First-principles data

Q: What does r²SCAN give for VMnRu2 (P4/mmm)?
A: The magnetization M is 0.00 μB per atom.

Task: estimate the r²SCAN result for Pu3B2N4 (Immm).
Answer: magnetization M 0.00 μB per atom

Q: What does r²SCAN+rVV10 give for Rb3Y2NpTe6 (C2/m)?
A: The magnetization M is 0.33 μB per atom.

Q: What does r²SCAN+rVV10 give for Cs2ZnNp2S6 (C2/m)?
A: The magnetization M is 0.00 μB per atom.

Q: What does r²SCAN give for NpRu2 (Fd-3m)?
A: The magnetization M is 0.78 μB per atom.

Task: estimate the r²SCAN+rVV10 result for YScBiTe (R3m).
Answer: magnetization M 0.18 μB per atom

Q: What does r²SCAN give for TiMnCo2Rh2Al2 (P-4m2)?
A: The magnetization M is 0.63 μB per atom.

Q: What does r²SCAN give for Cu3BrF4 (C2/c)?
A: The magnetization M is 0.25 μB per atom.

Q: What does r²SCAN give for LiYbP4O12 (C2/c)?
A: The magnetization M is 0.06 μB per atom.

Q: What does r²SCAN give for Sr3Th3NpN8 (R-3m)?
A: The magnetization M is 0.00 μB per atom.

Task: estimate the r²SCAN+rVV10 result for K3Sc2CrSe6 (C2/m).
Answer: magnetization M 0.25 μB per atom

Task: estimate the r²SCAN result for CaMn4Se8 (R-3m).
Answer: magnetization M 1.08 μB per atom

Task: estimate the r²SCAN+U result for NaMgMnCl6 (C2/c).
Answer: magnetization M 0.44 μB per atom

Task: estimate the r²SCAN result for La4Sn2Si (C2/m).
Answer: magnetization M 0.21 μB per atom

Task: estimate the r²SCAN result for Gd2SiO4Te (Pbcm).
Answer: magnetization M 0.00 μB per atom

Task: estimate the r²SCAN result for Mn2Co6C (Fm-3m).
Answer: magnetization M 1.57 μB per atom